[HSE06@PBE] CuPt-type In₀.₅Ga₀.₅P, (112̄0) face, film 8.1 angstroms in thickness: electron affinity = 3.66 eV